Computed values

When tetragonal La3NiIr2P3 (space group I41md, tetragonal) is calculated with revTPSS, the magnetization M is 0.0 μ_B/atom.
When monoclinic ordered In0.75Al0.25N (space group Cm, monoclinic) is calculated with r²SCAN+rVV10, the magnetization M is 0.0 μ_B/atom.
We ran r²SCAN+rVV10 on orthorhombic ordered Mg0.4Cd0.2Zn0.4Se (space group Imm2, orthorhombic) and found that its magnetization M is 0.0 μ_B/atom.
When stillwellite-type BaBAsO5 is calculated with DFT (r2SCAN), the magnetization M is 0.0 μ_B/atom.
When orthorhombic KBa2HfTe5 (space group Cmcm, orthorhombic) is calculated with r²SCAN+rVV10, the magnetization M is 0.0 μ_B/atom.
We ran r²SCAN+rVV10 on trigonal K5Li2Sr2Te3 (space group P-3m1, trigonal) (remark: the magnetic order is undecided) and found that its magnetization M is 0.0 μ_B/atom.
We ran r²SCAN+rVV10 on orthorhombic Sc3GeSe2 (space group Immm, orthorhombic) and found that its magnetization M is 0.0 μ_B/atom.
When trigonal CoPd2Be15 (space group P3m1, trigonal) is calculated with DFT (r2SCAN), the magnetization M is 0.0 μ_B/atom.
When Cs2MnWN4 (space group Cm) is calculated with DFT (r2SCAN) (remark: the magnetic order is undecided), the magnetization M is 0.0 μ_B/atom.
When orthorhombic ZnAl4ON4 (space group Cmc21, orthorhombic) is calculated with DFT (r2SCAN), the magnetization M is 0.0 μ_B/atom.
We ran DFT (r2SCAN) on rhombohedral Ta3AlC2 (space group R3m, rhombohedral) and found that its magnetization M is 0.0 μ_B/atom.
When MgSnN2 (space group R-3m) is calculated with DFT (r2SCAN), the magnetization M is 0.0 μ_B/atom.
We ran hybrid DFT (HSE06) on triclinic MgSn2O5 (space group P-1, triclinic) and found that its magnetization M is 0.0 μ_B/atom.
We ran DFT (r2SCAN) on Mg4ZrN3 (space group R-3m) and found that its magnetization M is 0.0 μ_B/atom.
We ran HSEsol on NaCuSn2Te2Se (space group P63mc) and found that its magnetization M is 0.0 μ_B/atom.
We ran DFT (r2SCAN) on rhombohedral Nb5MoB12 (space group R-3m, rhombohedral) and found that its magnetization M is 0.0 μ_B/atom.
We ran hybrid DFT (HSE06) on Nowotny–Juza LiMgAs and found that its magnetization M is 0.0 μ_B/atom.
When cubic Ta9Ru7 (space group Pm-3m, cubic) is calculated with DFT (r2SCAN), the magnetization M is 0.1 μ_B/atom.
When monoclinic CuAs2 (space group P21/c, monoclinic) is calculated with hybrid DFT (HSE06), the magnetization M is 0.0 μ_B/atom.
We ran DFT (r2SCAN) on half-Heusler NaMgP (space group F-43m, cubic) and found that its magnetization M is 0.0 μ_B/atom.
When rhombohedral TlMg2SbO6 (space group R3, rhombohedral) is calculated with r²SCAN+rVV10, the magnetization M is 0.0 μ_B/atom.
When monoclinic Ti7Pd9Sb9 (space group C2, monoclinic) is calculated with DFT (r2SCAN) (remark: the magnetic order is undecided), the magnetization M is 0.0 μ_B/atom.
When rhombohedral Mg2Mo3O8 (space group R3m, rhombohedral) is calculated with DFT (r2SCAN), the magnetization M is 0.0 μ_B/atom.
We ran DFT (r2SCAN) on AlSi4C4N (space group Cmc21) and found that its magnetization M is 0.0 μ_B/atom.
We ran DFT (r2SCAN) on monoclinic KV4O10F (space group Cm, monoclinic) and found that its magnetization M is 0.0 μ_B/atom.
When Ni3Ga2Al (space group P-3m1) is calculated with DFT (r2SCAN), the magnetization M is 0.0 μ_B/atom.
When orthorhombic BeAl2O4 (beryllium aluminium oxide) (space group Pnma, orthorhombic) is calculated with hybrid DFT (HSE06), the magnetization M is 0.0 μ_B/atom.
When Rh2Si (space group P-62m) is calculated with DFT (r2SCAN), the magnetization M is 0.0 μ_B/atom.
We ran r²SCAN+U on rhombohedral Zn3Mn5O8 (space group R-3m, rhombohedral) and found that its magnetization M is 0.3 μ_B/atom.
We ran r²SCAN+rVV10 on rhombohedral CdInSeI (space group R3m, rhombohedral) and found that its magnetization M is 0.0 μ_B/atom.
When rhombohedral K6CdTl6Pb6 (space group R-3, rhombohedral) is calculated with DFT (r2SCAN), the magnetization M is 0.0 μ_B/atom.
We ran DFT (PBEsol) on B1 thorium monoselenide and found that its magnetization M is 0.0 μ_B/atom.